CuAu-type In0.5Ga0.5As, +3% uniaxial strain along [110], other dimensions held by PBEsol -> mean distance to the closest neighbouring atom 2.538 Å, minimum first-shell distance around Ga 2.506 Å, maximum first-shell Ga–neighbour separation r_max 2.506 Å
TiNbC (space group P3m1), -1.5% biaxial strain in the (0001) plane, other dimensions held by PBE -> mean distance to the closest neighbouring atom 2.136 Å, minimum first-shell distance around C 2.116 Å, maximum first-shell C–neighbour separation r_max 2.174 Å
Ag2GaVTe4 (space group I-4), +3% uniaxial strain along [001], other dimensions held by LDA -> mean distance to the closest neighbouring atom 2.637 Å, minimum first-shell distance around V 2.596 Å, maximum first-shell V–neighbour separation r_max 2.596 Å
Sc3Zn2InO8 (space group Cm), +1.5% biaxial strain in the (010) plane, other dimensions held by PBE -> mean distance to the closest neighbouring atom 2.065 Å, minimum first-shell distance around Zn 2.011 Å, maximum first-shell Zn–neighbour separation r_max 2.098 Å
thenardite (Na2SO4), +3% uniaxial strain along [100], other dimensions held by LDA -> mean distance to the closest neighbouring atom 1.715 Å, minimum first-shell distance around Na 2.287 Å, maximum first-shell Na–neighbour separation r_max 2.451 Å
ordered MoSe1.5Te0.5 (space group P3m1), -3% biaxial strain in the (0001) plane, other dimensions held by PBE+D3(BJ) -> mean distance to the closest neighbouring atom 2.543 Å, minimum first-shell distance around Mo 2.507 Å, maximum first-shell Mo–neighbour separation r_max 2.691 Å
ZrTi2S6, 2D sheet by PBEsol -> mean distance to the closest neighbouring atom 2.420 Å, geometric thickness (center to center of the outermost atoms) 2.919 Å, a 3.458 Å, b-axis lattice constant 17.94 Å, avg. NN distance at the Ti site (6 neighbors) 2.420 Å
Hf5Co4Ni (space group P4/mmm), +3% biaxial strain in the (001) plane, other dimensions held by PBEsol -> mean distance to the closest neighbouring atom 2.743 Å, minimum first-shell distance around Co 2.738 Å, maximum first-shell Co–neighbour separation r_max 2.749 Å
SiO2 (space group C2/c), +1.6% biaxial strain in the (010) plane, other dimensions held by PBE -> mean distance to the closest neighbouring atom 1.633 Å, minimum first-shell distance around O 1.629 Å, maximum first-shell O–neighbour separation r_max 1.640 Å
CrMoO6 (space group P4/mmm), on the lattice of WMoO6 by PBE -> mean distance to the closest neighbouring atom 1.889 Å, avg. NN distance at the Cr site (6 neighbors) 1.887 Å
BaInAs (space group P3m1), on the lattice of SrInAs by PBEsol -> mean distance to the closest neighbouring atom 2.876 Å, avg. NN distance at the Ba site (6 neighbors) 3.290 Å
ZnSnO3 (space group C2/m), +3.6% uniaxial strain along [010], other dimensions held by PBEsol -> mean distance to the closest neighbouring atom 1.976 Å, minimum first-shell distance around O 1.934 Å, maximum first-shell O–neighbour separation r_max 2.245 Å